r²SCAN run on SSe3TiW (#156) finished: electronic DOS in a window of about ±0.2 eV centered on the Fermi energy = 0.313 states/eV per atom
HSE run on Mg4NbO2S3 (#8) finished: E_form = -1.51 eV atom⁻¹
GGA-PBEsol run on GeSi2 (P-3m1), -1.5% biaxial strain in the (0001) plane finished: lowest ω_opt(Γ) (< 0 if imaginary) = 73.17 cm^-1, orientation-averaged phonon thermal conductivity at room temperature = 64.43 W/m-K, lattice thermal conductivity perpendicular to the c axis at room temperature = 70.03 W/m-K, c-axis lattice thermal conductivity at room temperature = 53.22 W/m-K, average κ_L at room temperature (isotopically pure) = 73.69 W/m-K
r²SCAN run on Au2InCuSb2 (R3m) finished: calculated energy gap = 0.00 eV
vdW-DF2 run on AgNi2Zn (#123), at p = 6 GPa finished: lowest ω_opt(Γ) (< 0 if imaginary) = 133.3 cm^-1
DD-RSH-CAM run on AgBi2O6P (#10) finished: calculated energy gap = 1.49 eV
LDA run on CaF2 (#225), +1% (110) biaxial strain finished: E_strain = 1.332 meV atom⁻¹, mean in-plane stress σ_∥ (positive = tensile) = 1.630 GPa
PET-OMat-S (machine-learned potential) run on MoTi2 (#12) finished: average volume per atom = 16.6 Å^3/atom
r2SCAN+rVV10 run on GeNiPd (#129), uniaxially strained by +1.5% along [110] finished: calculated energy gap = 0.00 eV
r²SCAN run on F4Fr2H2InK (#139), keeping the Fr2KBiH2F4 lattice (remark: without LO-TO splitting) finished: ω_max(Γ) = 1533 cm^-1
HSE run on Li3In (Fm-3m), at 3 GPa finished: electronic DOS in a window of about ±0.2 eV centered on the Fermi energy = 0.323 states/eV per atom, average Fermi velocity = 10.16 10⁵ m/s
HSE run on Cu2Ga3 (#164) finished: lowest ω_opt(Γ) (< 0 if imaginary) = 83.51 cm^-1
LDA run on Zn3AsClI2 (Pm) finished: CBM effective mass = 0.18 m_e
revM11 run on As4Cd2SiSn (#82) finished: calculated energy gap = 4.51 eV
N12 run on Na2Mg2AsSb (P4mm) finished: E_form = -0.41 eV atom⁻¹
HSE run on NiPt2Ru3 (#123), +0.75% (100) biaxial strain finished: electronic DOS in a window of about ±0.2 eV centered on the Fermi energy = 0.894 states/eV per atom, E_strain = 2.487 meV atom⁻¹, mean in-plane stress σ_∥ (positive = tensile) = 3.775 GPa
RPA@r2SCAN run on CaGa2O7P2 (#155) finished: E_form = -2.21 eV atom⁻¹
B3LYP run on CdI2-type S2Si, uniaxially strained by +1.5% along [11-20] finished: calculated energy gap = 2.66 eV
GGA-PBEsol run on Cd3Ir2Pd (#65) finished: electronic DOS in a window of about ±0.2 eV centered on the Fermi energy = 0.550 states/eV per atom
PBEsol+DMFT run on Z phase (CrNNb) finished: maximum dynamically screened moment of a d shell in the paramagnetic state = 0.107 μ_B, largest unscreened (instantaneous) d-shell local moment = 1.916 μ_B, quasiparticle mass enhancement = 1.224
PET-OMat-S (machine-learned potential) run on Cu2La2Sn (#71) finished: bulk modulus B_0 = 58 GPa
CHGNet 0.3.0+D3(BJ) (machine-learned potential) run on AlCl3 (#148), at p = 1.5 GPa finished: lowest ω_opt(Γ) (< 0 if imaginary) = 96.17 cm^-1
GGA-PBEsol run on Al3InN5Sc (#160), uniaxially strained by -2.4% along [0001] finished: average volume per atom = 12.0 Å^3/atom
SCAN run on TiMoNiAl (F-43m) finished: calculated energy gap = 0.00 eV
rSCAN run on IrSi5Ti2 (#21) finished: E_form = -0.47 eV atom⁻¹
r²SCAN run on CuTi2Zr (#123) finished: electronic DOS in a window of about ±0.2 eV centered on the Fermi energy = 0.948 states/eV per atom, average Fermi velocity = 2.148 10⁵ m/s, direction-averaged ω_p = 2.816 eV, basal-plane Drude plasma energy ħω_p = 3.185 eV, bare c-axis plasma frequency ω_p,c = 1.873 eV, product of resistivity and electron mean free path, averaged over directions = 17.82 10⁻¹⁶ Ω m²
r²SCAN run on NOSb (#145) (remark: without LO-TO splitting) finished: ω_max(Γ) = 867 cm^-1
GGA-PBEsol run on Br4HfI2Rb2 (#12), uniaxially strained by +2.4% along [010] finished: average volume per atom = 36.8 Å^3/atom
EAM (force field) run on AlZr2 (#140), uniaxially strained by +1.5% along [100] finished: lowest ω_opt(Γ) (< 0 if imaginary) = 66.92 cm^-1
PET-OMat-S (machine-learned potential) run on BGaP2 (#115), +1.2% (110) biaxial strain finished: orientation-averaged phonon thermal conductivity at room temperature = 65.68 W/m-K, lattice thermal conductivity perpendicular to the c axis at room temperature = 72.82 W/m-K, c-axis lattice thermal conductivity at room temperature = 51.40 W/m-K, average κ_L at room temperature (isotopically pure) = 71.20 W/m-K
GGA-PBEsol run on MgNOSc (#123), at p = 2.5 GPa (remark: without LO-TO splitting) finished: ω_max(Γ) = 550 cm^-1
N12 run on MgPtSbZn (#216), keeping the LiMgPtSb lattice finished: electronic DOS in a window of about ±0.2 eV centered on the Fermi energy = 0.447 states/eV per atom, average Fermi velocity = 7.506 10⁵ m/s